## Sn₈PdAgNi₄ (C2/m), under biaxial strain of -3% in the (001) plane, other dimensions fixed
HSE06 results
calculated E_gap: 0.0 eV

## Hf5Ru4Co (P4/mmm)
PBEsol results
average volume per atom: 16 A^3/atom

## GdCaPTe (R3m)
r2SCAN results
remark: without LO-TO splitting
highest Γ-point phonon frequency: 248 cm^-1

## Al₂Ag₃PdZr₂ (P3m1)
r2SCAN results
average volume per atom: 18 A^3/atom

## ordered W₀.₇₅Mo₀.₂₅O₃ (I4mm)
HSE06 results
calculated min. direct gap: 1.480 eV

## TiPbTeO₆ (P6̄c2)
PBEsol results
minimum optical phonon frequency ω_min at the Γ point (imaginary modes negative): 57.69 cm^-1
direction-averaged optical dielectric constant: 5.178
long-wavelength index of refraction (isotropic average): 2.276

## PdV₅ (C2/m), -0.75% isotropic strain within the (001) plane
HSE06 results
calculated E_gap: 0.0 eV

## wurtzite gallium(III) phosphide, [11̄00], [112̄0] shear strain component = +3.38%
HSE06 results
avg. NN distance r_NN: 2.350 angstrom
distance from phosphorus to the closest atom in its first coordination shell: 2.350 angstrom
first-shell P bond distance (max.): 2.373 angstrom

## Ga₄Zn₂La₃ (C2/m)
SevenNet-0 (machine-learned potential) results
remark: without LO-TO splitting
highest Γ-point phonon frequency: 175 cm^-1

## MgIn3 (Pm-3m)
LDA results
remark: without LO-TO splitting
highest Γ-point phonon frequency: 176 cm^-1

## PtCoFe₂ (P6̄m2)
EAM (force field) results
elastic modulus C44: 37.80 GPa
isotropic Poisson ratio (VRH): 0.388
longitudinal sound speed in the polycrystalline material: 4.159 km s⁻¹
transverse sound velocity v_t of the polycrystalline aggregate: 1.779 km s⁻¹
elastic Debye temperature θ_D: 261.4 K

## ordered In₀.₂₅Ga₀.₇₅P₀.₂₅Sb₀.₇₅ (Amm2), under biaxial strain of +3% in the (100) plane, other dimensions fixed
PBEsol results
strain energy: 18.41 meV per atom
mean in-plane stress (negative in compression): 3.436 GPa

## Al₂CuInO₄ (P6̄m2)
PBEsol results
remark: without LO-TO splitting
highest Γ-point phonon frequency: 784 cm^-1

## ScBaSiF (P4/nmm)
r2SCAN results
unit cell dimension a: 4.648 angstrom
lattice parameter c: 9.317 angstrom
mass per unit volume: 3.785 g cm⁻³
avg. NN distance r_NN: 2.697 angstrom

## W₂Zr₃ (I4/mmm)
PET-MAD-S 1.6 (machine-learned potential) results
average volume per atom: 20 A^3/atom

## zinc telluride (ZnTe) (P6₄22), -1% isotropic strain within the (101̄0) plane
TASK results
calculated E_gap: 1.5 eV
experimental value: unstrained ZnTe (F-43m): band gap = 2.26 eV (298 K)